Q: What does B2GP-PLYP-D3(BJ)//ωB97X-D3(BJ) give for gaseous Al(EtCp)Me2 (name: (ethylcyclopentadienyl)dimethylaluminium) (remark: not checked against measurements; the ion is at best metastable)?
A: The adiabatic electron affinity (the anion is rearranged) is 0.00 eV and the anion vertical detachment energy (the anion is rearranged) is 1.06 eV.

Task: estimate the HSE06 on r²SCAN geometries result for an O atom (bonded to 3 In and 1 Zn; 2.87 Å from the defect) at interstitial H (charge +1; as a hydroxyl; nearest metals Zn at 2.4 Å, Zn at 2.4 Å, In at 2.5 Å, Ga at 2.6 Å and Ga at 2.9 Å) in non-crystalline InGaZnO₄ formed by cooling at 3 kelvin per picosecond (remark: such values missed their lab check; a learned potential made the glass; includes a lasting rearrangement of the glass).
Answer: quadrupole coupling C_Q of ¹⁷O 1.09 MHz

Q: What does ωB97M-V//ωB97X-D3(BJ) give for the gas-phase electron–ZnHBr collision process yielding the ZnBr⁺ fragment ion, a neutral H atom and 2 free electrons (remark: not checked against measurements)?
A: The thermochemical threshold energy at 0 K is 12.01 eV.

Task: estimate the ωB97X-D3(BJ) result for gaseous Pt(CO)2(NCMe)⁺ (doublet, cation of: (acetonitrile)dicarbonylplatinum).
Answer: highest Hirshfeld spin population on one carbonyl ligand 0.12 and Hirshfeld spin population on the acetonitrile ligand 0.06

Task: estimate the RPBE on r²SCAN geometries result for a Li_Al center in scandium trialuminide [#221] (element-rich limits at μi = μi(pure element) or where a vacancy formation energy reaches zero, other compounds neglected) (remark: not checked against measurements).
Answer: solution energy (Al-rich, Li from bulk Li) 0.22 eV and solution energy (Sc-rich, Li from bulk Li) -0.36 eV

Q: What does transition-state theory on ωB97M-V//r²SCAN+rVV10 give for the reaction O-H* + MoOF4 → O-MoOF3* + HF on amorphous SiO2 with 4.1 OH per nm² (1.45 nm² cell, gas at 10 Pa) (remark: r2SCAN+rVV10 missed its lab check on sticking probabilities; one patch of a glass that a learned potential made; the slab has a lower form)?
A: The log10 of the net rate per site in s⁻¹, ignoring competing reactions (150 °C) is 4.1, the log10 of the net rate per site in s⁻¹, ignoring competing reactions (250 °C) is 3.5, the log10 of the net rate per site in s⁻¹, ignoring competing reactions (350 °C) is 2.9 and the log10 of the net rate per site in s⁻¹, ignoring competing reactions (450 °C) is 2.4.

Task: estimate the DFT-r2SCAN result for aluminum oxide [#167] (corundum lattice, balanced biaxial tensile strain parallel to (0001), unconstrained out of plane).
Answer: mean in-plane true stress (at 0.8% biaxial strain) 4.71 GPa, mean in-plane true stress (at 2% biaxial strain) 11.4 GPa, mean in-plane true stress (at 4% biaxial strain) 21.3 GPa, mean in-plane true stress (at 6% biaxial strain) 29.8 GPa, mean in-plane true stress (at 8% biaxial strain) 37.1 GPa and mean in-plane true stress (at 10% biaxial strain) 43.2 GPa

Task: estimate the PBE0-D3(BJ)//ωB97X-D3(BJ) result for the gas-phase dissociative ionization e⁻ + GeCl4(NMe3) → GeCl3(NMe3)⁺ + Cl + 2 e⁻ (remark: not checked against measurements).
Answer: thermochemical threshold energy at 0 K 9.12 eV

Q: What does HSE06 (relaxed in HSE06) give for oxygen vacancy in amorphous gallium–zinc oxide (Ga:Zn atomic ratio 1:1) (162-atom supercell, sample 7, EF at the CBM, referenced to ½O₂) (remark: a learned potential made the glass; not checked against measurements)?
A: The lowest formation energy plus long-range migration barrier (charge +2) is 5.13 eV.

Task: estimate the transition-state theory with Eckart tunneling on CCSD(T)//ωB97X-D3(BJ) result for the gas-phase abstraction GeCl4 + CH3 → GeCl3 + CH3Cl (remark: this method's rates of abstraction were about tenfold off measurements; its basis overbinds saddles with such heavy atoms, so the barrier is probably too low).
Answer: log10 of the rate constant in cm³ molecule⁻¹ s⁻¹ (100 °C, high-pressure limit) -23.7, log10 of the rate constant in cm³ molecule⁻¹ s⁻¹ (200 °C, high-pressure limit) -21.3, log10 of the rate constant in cm³ molecule⁻¹ s⁻¹ (300 °C, high-pressure limit) -19.8 and log10 of the rate constant in cm³ molecule⁻¹ s⁻¹ (400 °C, high-pressure limit) -18.7

Task: estimate the DFT-r2SCAN result for Zr on Al's site in wurtzite AlN [P63mc] (charge +1).
Answer: on-site force constant of Zr (softest direction) 25.3 eV/Å², on-site force constant of Zr (intermediate direction) 32.3 eV/Å² and on-site force constant of Zr (stiffest direction) 32.3 eV/Å²

Task: estimate the r²SCAN+rVV10 result for the reaction Ta-N + H2O → Ta-OH + H-N of one molecule with one Ta-N bond in Ta₃N₅ with an amorphous structure (bare site, one typical 1.91 Å bond, target Ta with 4 N neighbors, leaving N with 3 Ta neighbors, angles to the bond 109° and 133°) (remark: a learned potential made the glass).
Answer: Bader charge of the attacked Ta 2.43 e and Bader charge of the leaving N -1.47 e

Task: estimate the ωB97X-D3(BJ) result for gaseous MoEt (name: ethylmolybdenum).
Answer: Hirshfeld charge on the Mo atom 0.24 e, Hirshfeld charge on the ethyl ligand -0.24 e, Hirshfeld spin population on the Mo atom 4.89 and Hirshfeld spin population on the ethyl ligand 0.11

Q: What does ωB97M-V//ωB97X-D3(BJ) give for the gas-phase protolysis Ti(N(CH3)2)4 + CH3OH → Ti(N(CH3)2)3(CH3O) + HN(CH3)2 (remark: this method missed its lab check on transition metals' reaction enthalpies)?
A: The reaction enthalpy at 298 K is -61.8 kJ/mol, the Gibbs energy of reaction at 100 °C and 1 bar is -71.7 kJ/mol, the Gibbs energy of reaction at 200 °C and 1 bar is -73.8 kJ/mol, the Gibbs energy of reaction at 300 °C and 1 bar is -75.8 kJ/mol and the Gibbs energy of reaction at 400 °C and 1 bar is -77.6 kJ/mol.

Q: What does RPBE on r²SCAN geometries give for Mo at an Ta site in a-Ta₅₀C₂₅N₂₅ (sample mean, one value per site) (remark: not checked against measurements; a learned potential made the glass)?
A: The substitution energy (against bulk Mo and bulk Ta) is 0.89 eV.

Task: estimate the r²SCAN on r²SCAN+rVV10 geometries result for an O atom (bonded to C and Al, and to Ru of the surface) of intact adsorbed AlMe2(OiPr) on bare Ru(0001) surface (areal coverage of 0.99 per square nanometer) (remark: at best metastable, as a reacted form is lower).
Answer: Bader charge of O (ground state) -1.32 e, Bader charge of O (with the core hole, counting its charge) -0.81 e and adsorbate's gain of Bader electrons with the core hole (which overstates the charge transfer) 0.51